DFT results

Crystal & System & Method & Remark & Initial-state part of the Si 2p3/2 shift (relative to the substrate's own line) [eV] \\
\hline
(101) face of alpha-cristobalite SiO$_{2}$ carrying 4.9 hydroxyls per square nanometre as single silanols & Si atom (in C6H18BiClSbSi2; bonded to 3 C and Sb; one of 2 alike) of the adsorbed product of the step O-BiCl2* + Sb(SiMe3)3 → O-BiCl(Sb(SiMe3)2)* + SiMe3Cl (earlier: BiCl3 binds at O-H and loses Cl as HCl), at a coverage of 0.61/nm² & r2SCAN ΔSCF on r2SCAN+rVV10 geometries & its lab check passed, but had no case like this; the product may have lower forms & -2.11 \\